First-principles data

Within HISS, a Si vacancy near the interface of SiO2 on 4H-SiC(11-20) (5.3 Å into the 4H-SiC from interface 2, at a site bonded to 4 C) (remark: one site in one model; the same calculation in HSE06 missed its lab check) is found to have a defect level (-1/-2) above E_V of 4H-SiC of 2.83 eV and a defect level (-2/-3) above E_V of 4H-SiC of 3.29 eV.